HSE06 predicts that BaZr(BO3)2 [R-3] has a calculated E$_g$ (direct) of 6.06 eV.
HSE06 gives tetragonal Rb$_3$PdH$_5$ [#127] a calculated E$_g$ (direct) of 3.81 eV.